Simulation summary

| Compound | Space group | System | Method | Remark | Surface energy [J/m2] | experimental value |
|---|---|---|---|---|---|---|
| W2Mo | C2/m | (100) surface, 9.5 Å film | DFT (r2SCAN) | doubtful: it includes the strain energy of another functional's geometry | 3.94 | - |
| Zn3S2Se(11-20) slab | P3m1 | 7.7 Å thin film | DFT-PBEsol | - | 0.46 | - |
| RhF3(11-20) slab | R-3c | 12.2 Å thin film | BLYP | doubtful: it includes the strain energy of another functional's geometry | 1.07 | - |
| L12 Pt3Mn(111) slab | Pm-3m | 4.5 Å thin film | MACE-MPA-0 (machine-learned potential) | - | 1.64 | - |
| delta-Al3Ni2(0001) slab | - | 4.9 Å thin film | DFT-PBE | - | 1.63 | - |
| Si3CGe2(11-20) slab | P3m1 | 5.5 Å thin film | DFT (LDA) | doubtful: it includes the strain energy of another functional's geometry | 0.98 | - |
| CoCu2Ti(110) slab | P4mm | 8.6 Å thin film | DFT-PBEsol | - | 1.74 | - |
| TiO2(B) | C2/m | (100) surface, 5.9 Å film | DFT-PBE | - | 0.37 | TiO2 (rutile, P42/mnm): mean surface energy = 2.2 J/m² (calorimetry) |
| Co2HfSi2(100) slab | I4/mmm | 5.5 Å thin film | DFT-PBE | doubtful: it includes the strain energy of another functional's geometry | 2.54 | - |
| SrGe2(11-20) slab | P-3m1 | 8.2 Å thin film | DFT-PBEsol | - | 0.71 | - |
| low cristobalite (SiO2) | - | (100) surface plane, 5.0 Å thin film | non-SCC DFTB (tight binding) | - | 0.88 | SiO2 (phase not stated): mean surface energy = 0.2577 J/m² (powder, filler surface in air, sum of dispersion and polar components, gravimetric wetting measurement) |
| hcp Cd(10-10) slab | - | 12.7 Å thin film | DFT-PBEsol | - | 0.52 | Cd (phase not stated): mean surface energy = 0.67 J/m² (573 K) |
| CuPt-ordered GaP0.5As0.5(11-20) slab | - | 6.0 Å thin film | DFT-PBE | - | 0.67 | - |
| monoclinic InGaO3 | C2/m | (001) surface, 11.8 Å film | PBE+D3(BJ) | doubtful: it includes the strain energy of another functional's geometry | 1.61 | - |
| L12 Ni3Pd(111) slab | - | 4.2 Å thin film | MACE-MPA-0 (machine-learned potential) | - | 1.64 | - |
| CaC2-type LaC2(110) slab | - | 11.0 Å thin film | PET-MAD-S 1.6 (machine-learned potential) | - | 0.61 | - |
| CuPt(110) slab | P4/mmm | 7.8 Å thin film | MEAM (force field) | - | 2.01 | - |
| BaZrO3(100) slab | I4/mcm | 9.0 Å thin film | r2SCAN+D3(BJ)-ATM | - | 1.49 | - |
| RhCoAl2(110) slab | P4/mmm | 8.3 Å thin film | WC | doubtful: it includes the strain energy of another functional's geometry | 2.22 | - |
| Co2FeAl(110) slab | Fm-3m | 4.0 Å thin film | PET-OMat-S (machine-learned potential) | - | 2.23 | - |
| BeTiCTe(11-20) slab | R3m | 6.7 Å thin film | DFT-PBEsol | doubtful: the cells may differ in a second way, such as a distortion that only some of them made, so their differences needn't come from the stated change | -0.56 | - |
| PtNiSi2 | Pmc21 | (010) surface, 5.8 Å film | DFT-PBEsol | - | 2.30 | - |
| BaPbS2(11-20) slab | R-3m | 6.5 Å thin film | DFT-PBE | doubtful: it includes the strain energy of another functional's geometry | 0.65 | - |
| hexagonal WSi2 | P6222 | (0001) surface, 13.3 Å film | DFT (r2SCAN) | doubtful: it includes the strain energy of another functional's geometry | 2.01 | - |
| Sr2ZrTiO6 | I4/m | (100) surface, 8.5 Å film | DFT-PBE | - | 0.98 | - |
| SrCu2O3(100) slab | Cmmm | 9.8 Å thin film | DFT (LDA) | doubtful: it includes the strain energy of another functional's geometry | 1.17 | - |
| AuCuSn2 | Imm2 | (010) surface, 15.7 Å film | DFT (r2SCAN) | doubtful: it includes the strain energy of another functional's geometry | 1.07 | - |
| AlTaO4(001) slab | P2/c | 4.9 Å thin film | SCAN | doubtful: it includes the strain energy of another functional's geometry | 1.53 | - |
| LiSc2Pt | Fm-3m | (110) surface, 4.6 Å film | DFT (r2SCAN) | - | 1.27 | - |
| ordered Ge0.5Si0.5O2(100) slab | Pmn21 | 8.3 Å thin film | DFT (LDA) | doubtful: it includes the strain energy of another functional's geometry | 2.63 | - |
| CoCuAl2(010) slab | Pmc21 | 10.2 Å thin film | SevenNet-0 (machine-learned potential) | - | 1.63 | - |
| ordered AgI0.5Br0.5(100) slab | P4/nmm | 6.4 Å thin film | PET-OMat-S (machine-learned potential) | - | 0.10 | - |